DFT results

MACE-MPA-0 (machine-learned potential) predicts that Cu3Au-type Ir3Zr (under biaxial strain of +0.5% in the (001) plane) has an energy relative to the unstrained cell of 1.069 meV/atom and a mean in-plane stress, positive in tension of 2.139 GPa.
Stillinger-Weber (force field) predicts that ordered Cd0.5Zn0.5S (space group P3m1, trigonal) (under biaxial strain of +3% in the (11-20) plane) has an energy relative to the unstrained cell of 16.50 meV/atom and a mean in-plane stress, positive in tension of 3.734 GPa.
Stillinger-Weber (force field) predicts that zinc sulphide (space group P63mc, hexagonal) ((0001) biaxial strain, ε_∥ = +2%, ε_⊥ = 0) has an energy relative to the unstrained cell of 7.584 meV/atom and a mean in-plane stress, positive in tension of 2.980 GPa.
PBEsol gives C (space group Fd-3m) (-1.5% biaxial strain in the (111) plane) an energy relative to the unstrained cell of 11.05 meV/atom and a mean in-plane stress, positive in tension of -20.49 GPa.
rev-vdW-DF2 predicts that ordered W0.5Mo0.5Se0.5Te1.5 (space group P3m1, trigonal) (under biaxial strain of +2.4% in the (0001) plane) (remark: doubtful) has an energy relative to the unstrained cell of 13.02 meV/atom.
PBEsol gives Al2InAs3 (space group P3m1, trigonal) (+0.8% [0001] uniaxial strain) an energy relative to the unstrained cell of 0.540 meV/atom and a uniaxial stress, positive in tension of 0.894 GPa.
PBEsol predicts that ordered Si0.5Ge0.5 (space group Imm2, orthorhombic) ((001) biaxial strain, ε_∥ = -1.5%, ε_⊥ = 0) has an energy relative to the unstrained cell of 5.941 meV/atom and a mean in-plane stress, positive in tension of -2.895 GPa.
PBE predicts that tetragonal K2SnBr6 (space group P4/mnc) (-1% uniaxial strain along [100]) has an energy relative to the unstrained cell of 0.146 meV/atom and a uniaxial stress, positive in tension of -0.106 GPa.